When the neutral point defect Va_Ga (site 2 of 3) in ordered Ga0.5Al0.5As (P1, #1) (24-atom cell, from the pure elements) is calculated with r2SCAN (remark: doubtful: it includes the strain energy of another functional's geometry), the formation energy E_f is 3.61 eV. When a (11-20) slab of ordered CaSe0.5Te0.5 (R-3m, #166) (8.7 Å film) is calculated with PBE, the IP is 4.51 eV. We ran PBE+D3(BJ) on alpha-gallium germanium telluride and found that its cell volume per atom is 27.6 A^3/atom. We ran r2SCAN on a (010) slab of PtAuSn8 (C222, #21) (11.8 Å film) and found that its WF is 4.19 eV. When the (11-20) surface of CdAg (P-6m2) (6.0 Å film) is calculated with PBE+D3 (remark: doubtful), the DOS near EF (about ±0.2 eV) is 0.318 states/eV per atom. We ran PBEsol on the neutral point defect Va_N (next to 4 Mo and 2 Ti) in TiMoN2 (C2/m, #12) (32-atom cell) and found that its DOS near EF (about ±0.4 eV) is 0.414 states/eV per atom. When Hg2SiO4 (Fddd) is calculated with PBE+D3, the calculated band gap is 1.51 eV. When the point defect Sb_Te (site 2 of 5) in ordered WS0.75Te1.25 (Cm, #8) (10% Sb) is calculated with rev-vdW-DF2, the a-axis length is 27.52 Å, the unit-cell parameter b is 3.404 Å, the lattice constant c is 5.887 Å, the mean dopant–neighbour distance over the 3 closest atoms is 2.785 Å and the volumetric strain based on volume per atom is -0.293 %.